{"compound": "gaseous SiMe", "system": "name: methylsilicon", "method": "B2GP-PLYP-D3(BJ)//ωB97X-D3(BJ)", "EA_ad [eV]": 0.75}
{"compound": "gaseous SnH3(NEt2)", "system": "name: (diethylamido)trihydridotin", "method": "PBE0-D3(BJ)//ωB97X-D3(BJ)", "remark": "not checked against measurements; the ion is at best metastable", "EA_ad [eV]": -0.12, "first VDE of the corresponding monoanion [eV]": 1.26}
{"compound": "gaseous SiMe2(nPr)", "system": "name: dimethyl(propyl)silicon", "method": "ωB97M-V//ωB97X-D3(BJ)", "EA_ad [eV]": 1.02}
{"compound": "gaseous SOCl", "system": "name: chlorooxosulfur", "method": "ωB97M-V//ωB97X-D3(BJ)", "remark": "a ground state's spin is unsure", "EA_ad [eV]": 1.81}
{"compound": "gaseous GaI", "system": "name: gallium monoiodide", "method": "PBE0-D3(BJ)//ωB97X-D3(BJ)", "remark": "not checked against measurements", "EA_ad [eV]": 0.56}
{"compound": "gaseous As(SiMe3)Cl", "system": "name: chloro(trimethylsilyl)arsenic", "method": "ωB97M-V//ωB97X-D3(BJ)", "remark": "not checked against measurements", "EA_ad [eV]": 1.76}
{"compound": "gaseous CH3CHNC(CH3)NCH(CH3)2", "method": "ωB97M-V//ωB97X-D3(BJ)", "remark": "not checked against measurements; the ion is at best metastable", "EA_ad [eV]": -0.02}
{"compound": "gaseous GeH(OH)3", "system": "name: trihydroxygermane", "method": "PBE0-D3(BJ)//ωB97X-D3(BJ)", "remark": "not checked against measurements; the ion is at best metastable", "EA_ad [eV]": -0.24, "first VDE of the corresponding monoanion [eV]": 1.58}